alpha-cristobalite SiO₂ (101) surface, single silanol coverage 4.9 /nm², reaction O-H* + SbCl3 → O-SbCl2* + HCl (first ligand exchange), surface cell area 1.63 nm²
functional: transition-state theory on ωB97M-V//r2SCAN+rVV10 with a CCSD(T) cluster correction
remark: r2SCAN+rVV10 missed its lab check on barriers; the products lie above the transition state
log10 of the rate of crossing the barrier in s⁻¹ (from the gas at 1 Torr, per free site, 100 °C): -0.6
log10 of the rate of crossing the barrier in s⁻¹ (from the gas at 1 Torr, per free site, 200 °C): -0.5
log10 of the rate of crossing the barrier in s⁻¹ (from the gas at 1 Torr, per free site, 300 °C): -0.3
log10 of the rate of crossing the barrier in s⁻¹ (from the gas at 1 Torr, per free site, 400 °C): -0.2
log10 of the rate constant of crossing the barrier in s⁻¹ (from the adsorbed state, 100 °C): 2.8
log10 of the rate constant of crossing the barrier in s⁻¹ (from the adsorbed state, 200 °C): 4.6